crystal & symmetry & theory & enthalpy of formation [eV/atom] & experiment \\
\hline
LuGaO3 & P63cm, no. 185 & r2SCAN+rVV10 & -3.04 & - \\
Mg2Mn3O7 & P-1 & r²SCAN & -2.35 & - \\
TlCuTe2 & I-42d & HSE & -0.23 & TlCuTe2 (phase not stated): formation enthalpy = -72.6 kJ/mol, or -0.188 eV/atom (298 K, EMF) \\
Cu3Co3Te2O12 & I213, no. 199 & r2SCAN+U & -1.13 & - \\
ScPd6Ga & Cmmm, no. 65 & r²SCAN & -0.67 & - \\
Co4GaGe3 & R3, no. 146 & GGA-PBEsol & -0.30 & - \\
Pd72AuSi23 & P1, no. 1 & r²SCAN & -0.58 & - \\
Y4Co3Ga16 & P4/mmm & r²SCAN & -0.51 & - \\
In7RuV8O32 & C2/m & HSE & -2.08 & - \\
BaCuScSe3 & Cmcm, no. 63 & r2SCAN+rVV10 & -1.75 & - \\
Ba2MgO3 & C2/c, no. 15 & r²SCAN & -2.81 & - \\
Sc5AsSe4 & Immm & r²SCAN & -1.79 & - \\
LiHf2N3 & Cmcm, no. 63 & r2SCANh & -1.68 & - \\
Zn8Ti7NbF48 & R-3, no. 148 & r2SCAN0 & -3.39 & - \\
V11Al4 & P42/mnm, no. 136 & r²SCAN & -0.16 & - \\
BaInSb & Pnma, no. 62 & r2SCAN+rVV10 & -0.92 & - \\